Computed values

PBEsol+DMFT run on RuRhPt2Al4 (P4mm) finished: largest lasting moment of a d shell in the paramagnet = 0.059 μB, largest instantaneous moment of a d shell = 1.352 μB, mass enhancement of the quasiparticles = 1.056
PBEsol+DMFT run on Cr3CAs (Cmcm, orthorhombic), neutral antisite Cr on the As sublattice, calculated in a cell of 30 atoms (remark: not the ground state) finished: largest lasting moment of a d shell in the paramagnet = 0.847 μB, largest instantaneous moment of a d shell = 2.115 μB
PBEsol+DMFT run on HfIrCoAl (F-43m), (110) surface, 6.5 Å film finished: largest lasting moment of a d shell in the paramagnet = 0.380 μB, largest instantaneous moment of a d shell = 1.473 μB, mass enhancement of the quasiparticles = 1.322
PBEsol+DMFT run on Mg6CrS8 (Fm-3m, cubic), neutral O in an interstitial position, calculated in a cell of 30 atoms finished: largest lasting moment of a d shell in the paramagnet = 3.108 μB, largest instantaneous moment of a d shell = 3.337 μB